Calculations on the reaction O-H* + HfCl4 → O-HfCl3* + HCl at a full inhibitor layer of 3-hexyne (bound by hexyne + H* → C6H11*; 3.1 per nm²), less one molecule per cell, on TiN(111) + 1 ML O (next-layer N sites) + 1/3 ML H (on O) (in-plane cell area 1.62 nm², pressure of the gas 10 Pa) with transition-state theory on rev-vdW-DF2//r2SCAN+rVV10 (remark: not checked against measurements; the top may be a constrained point on the way into the layer; with estimated vibrations) yield a kB T² d ln k/dT for the reaction from the adsorbed state at 250 °C of 0.56 eV, a decadic logarithm of the rate coefficient in s⁻¹ for reaction out of the adsorbed state at 250 °C of 5.5, a log10(k_−1/s⁻¹) for the reverse step at 250 °C of 3.9 and a log10 of the probability of reaction per gas-surface collision at 250 °C of -7.7.
Calculations on the reaction Ru(cymene)* + H2 → Ru(H2)* + cymene on amorphous MoO3 with 4.1 OH per nm² (a model of molybdenum's native oxide), carrying the product of Ru(cymene)(chd) → Ru(cymene)* + chd (1.46 nm² cell, gas at 10 Pa) with transition-state theory on optB88-vdW//r2SCAN+rVV10 (remark: not checked against measurements; a lower path may exist; from a constrained structure, not a true saddle; includes a rearrangement of the surface; one patch of a glass that a learned potential made; the precursor's own reaction is doubtful; with estimated vibrations) yield a kB T² d ln k/dT for the reaction from the adsorbed state at 250 °C of 1.14 eV and a decadic logarithm of the rate coefficient in s⁻¹ for reaction out of the adsorbed state at 250 °C of 3.2.
Calculations on the reaction Si-H* + HfCp(NMe2)3 → Si-NMe2* + HfH(C5H5)(NMe2)2 (HfCp(NMe2)3 = (cyclopentadienyl)tris(dimethylamido)hafnium) on α-cristobalite SiO2(101) surface with 4.9 Si-H groups per nm² (in-plane cell area 1.63 nm², pressure of the gas 10 Pa) with transition-state theory on ωB97M-V//r2SCAN+rVV10 (remark: r2SCAN+rVV10 missed its lab check on sticking probabilities) yield a kB T² d ln k/dT for the reaction from the adsorbed state at 250 °C of 0.61 eV, a decadic logarithm of the rate coefficient in s⁻¹ for reaction out of the adsorbed state at 250 °C of 4.7, a log10(k_−1/s⁻¹) for the reverse step at 250 °C of 10.5 and a log10 of the probability of reaction per gas-surface collision at 250 °C of -8.1.
With transition-state theory on rev-vdW-DF2//r2SCAN+rVV10, we obtain for the reaction RuO4 → RuO3* + O* on clean (110) surface of copper (in-plane cell area 1.08 nm², pressure of the gas 10 Pa) (remark: this method missed its lab check on sticking probabilities) a kB T² d ln k/dT for the reaction from the adsorbed state at 250 °C of 0.38 eV, a decadic logarithm of the rate coefficient in s⁻¹ for reaction out of the adsorbed state at 250 °C of 9.2, a log10(k_−1/s⁻¹) for the reverse step at 250 °C of 6.2 and a log10 of the gross forward rate per site in s⁻¹ at 250 °C, not corrected for the reverse reaction of 4.3.